Computed values

Within transition-state theory on rev-vdW-DF2//r2SCAN+rVV10, the reaction HfCp(OMe)3 → HfC8H12O3* + H* + H* (in which further bonds part too; HfCp(OMe)3 = (cyclopentadienyl)trimethoxohafnium) on bare W(110) (1.13 nm² cell, gas at 10 Pa) (remark: this method missed its lab check on sticking probabilities; other bonds change too; with estimated vibrations) is found to have a log10(k_rev/s⁻¹) at 250 °C of -12.3.